- Zn4Ga6AlIn5 (C2/m): MACE-MPA-0 (machine-learned potential) (remark: doubtful: the cell and its end members may not have kept one structure) enthalpy of mixing ΔH_mix from the Immm end members Zn₂Ga₃Al₃ and Zn₂Ga₃In₃ 22.24 meV/atom